{"formula": "Ba7Al(BO3)6", "sg": "R-3", "case": "(11-20) surface, ending in half a plane of O over Ba", "xc": "r2SCAN", "outward relaxation of surface O atoms relative to the slab center [angstrom]": 0.43}